Simulation summary

Crystal, Space group, Functional, Static dielectric constant ε_0
rhombohedral HgBaO₂, "R3̄m, rhombohedral", r2SCAN+rVV10, 8